crystal, space group, case, functional, remark, result
Mg2Pb3S3Se2, R-3m, "(11-20) surface plane, 4.0 Å film", AM05, -, electron affinity χ 2.76 eV
SnZnO2, P-1, "(001) surface, 13.3 Å film", HLE16, -, electron affinity χ 3.95 eV
NaAg2Cl3, I4/mmm, "(001) surface plane, 16.4 Å film", r²SCAN+rVV10, -, electron affinity χ 3.93 eV
ordered Sr2Al2.5Ga0.5, Amm2, -, PBEsol, doubtful: the cell and its end members may not have kept one structure, excess enthalpy over a mechanical mixture of Cmcm Sr2Ga3 and Cmcm Sr2Al3 5.787 meV/atom
MgCd2Cl6, C2/m, "sheet, 2 layers", r²SCAN+D3(BJ), -, electron affinity χ 3.59 eV
FeCoPt4Ni4, P4mm, -, EAM (force field), doubtful: it relaxed to a cell whose proportions differ from the given one's by over 8%, modulus of rigidity (Hill average) 51.96 GPa; Young's modulus E in the Hill approximation 143.8 GPa; C11 278.3 GPa; C12 172.9 GPa; C13 196.9 GPa; C33 201.6 GPa
gamma-CuTi-type TiAg, -, "vanadium replacing titanium, 1 in 16", r²SCAN+SOC, -, density of states within about 0.4 eV of the Fermi energy 0.602 states/eV per atom
Mg11AuZn2Ga2, P1, far pair, r2SCAN, "doubtful: the cell, or its vacuum, may be too small for this result", defect–defect interaction energy (negative if attractive) -0.116 eV